Formula	System	Method	Remark	Result
gas-phase reaction BH3(OH2) → BH3 + H2O	-	ωB97M(2)//PBE0-D3(BJ)	this method missed its lab check	bond dissociation enthalpy at 298 K 50.3 kJ/mol
gas-phase reaction AlMe2(NEtMe) → AlMe(NEtMe) + Me	-	r2SCAN-D4//PBE0-D3(BJ)	not checked against measurements	bond dissociation enthalpy at 298 K 321.9 kJ/mol
gas-phase reaction Hf(SiCl3)Cl3 → HfCl3 + SiCl3	-	PBE0-D3(BJ)	not checked against measurements	bond dissociation enthalpy at 298 K 257.3 kJ/mol; reaction entropy at 298 K and 1 bar 177 J/(mol K)
gas-phase reaction GaCl2(dmp) → GaCl2 + dmp	dmp: 3-dimethylaminopropyl	ωB97M-V//PBE0-D3(BJ)	not checked against measurements	bond dissociation enthalpy at 298 K 408.5 kJ/mol; Gibbs energy of reaction at 298 K and 1 bar 343 kJ/mol; Gibbs energy of reaction at 500 K and 1 bar 297 kJ/mol; Gibbs energy of reaction at 700 K and 1 bar 253 kJ/mol
gas-phase reaction Ir(Me-amd)(chd) → Ir(chd) + Me-amd	Me-amd: N,N'-dimethylacetamidinato, chd: 1,3-cyclohexadiene	ωB97M-V//PBE0-D3(BJ)	not checked against measurements	bond dissociation enthalpy at 298 K 477.9 kJ/mol; Gibbs energy of reaction at 298 K and 1 bar 418 kJ/mol; Gibbs energy of reaction at 500 K and 1 bar 374 kJ/mol; Gibbs energy of reaction at 700 K and 1 bar 330 kJ/mol
gas-phase reaction AsH2(tBu) → AsH2 + tBu	-	CCSD(T)//PBE0-D3(BJ)	-	bond dissociation enthalpy at 298 K 244.1 kJ/mol
gas-phase reaction Y(mmp)3 → Y(mmp)2 + mmp	mmp: 1-methoxy-2-methyl-2-propoxo	ωB97M-V//PBE0-D3(BJ)	not checked against measurements; the functionals disagree widely	bond dissociation enthalpy at 298 K 558.3 kJ/mol; Gibbs energy of reaction at 298 K and 1 bar 494 kJ/mol; Gibbs energy of reaction at 500 K and 1 bar 448 kJ/mol; Gibbs energy of reaction at 700 K and 1 bar 403 kJ/mol
gas-phase reaction Bi(OSiMe3)3 → Bi(OSiMe3)2 + OSiMe3	-	CCSD(T)//PBE0-D3(BJ)	not checked against measurements	bond dissociation enthalpy at 298 K 362.7 kJ/mol
gas-phase reaction Hf(NMe2)3(OiPr) → Hf(NMe2)2(OiPr) + NMe2	-	ωB97M(2)//PBE0-D3(BJ)	not checked against measurements	bond dissociation enthalpy at 298 K 394.8 kJ/mol
the gas-phase reaction ZnCl(NHtBu) → ZnCl + NHtBu	-	ωB97M-V//PBE0-D3(BJ)	not checked against measurements	bond dissociation enthalpy at 298 K 317.6 kJ/mol; Gibbs energy of reaction at 298 K and 1 bar 269 kJ/mol; Gibbs energy of reaction at 500 K and 1 bar 234 kJ/mol; Gibbs energy of reaction at 700 K and 1 bar 199 kJ/mol
gas-phase reaction PCl3 → PCl2 + Cl	-	ωB97M-V//PBE0-D3(BJ)	may be wrong, to judge by measurements	bond dissociation enthalpy at 298 K 324.3 kJ/mol; Gibbs energy of reaction at 298 K and 1 bar 282 kJ/mol; Gibbs energy of reaction at 500 K and 1 bar 254 kJ/mol; Gibbs energy of reaction at 700 K and 1 bar 226 kJ/mol
the gas-phase reaction YCp2(OtBu) → YCp2 + OtBu	-	CCSD(T)//PBE0-D3(BJ)	not checked against measurements; the program warned about an electronic state	bond dissociation enthalpy at 298 K 499.6 kJ/mol
the gas-phase reaction Sn(thd)2 → Sn(thd) + thd	thd: 2,2,6,6-tetramethyl-3,5-heptanedionato	ωB97M(2)//PBE0-D3(BJ)	not checked against measurements	bond dissociation enthalpy at 298 K 377.9 kJ/mol
the gas-phase reaction InCl2(Me-amd) → InCl(Me-amd) + Cl	Me-amd: N,N'-dimethylacetamidinato	PBE0-D3(BJ)	not checked against measurements	bond dissociation enthalpy at 298 K 389.3 kJ/mol; reaction entropy at 298 K and 1 bar 135 J/(mol K)
gas-phase reaction IrI4 → IrI3 + I	-	r2SCAN-D4//PBE0-D3(BJ)	not checked against measurements; a ground state's spin is unsure	bond dissociation enthalpy at 298 K 169.6 kJ/mol
the gas-phase reaction TeF2 → TeF + F	-	PBE0-D3(BJ)	spin-orbit coupling is treated only roughly	bond dissociation enthalpy at 298 K 349.3 kJ/mol; reaction entropy at 298 K and 1 bar 119 J/(mol K)